DFT results

Compound & Symmetry & Functional & m$_e$* [m0] \\
\hline
Si2SSe3 & C2 & WC & 0.51 \\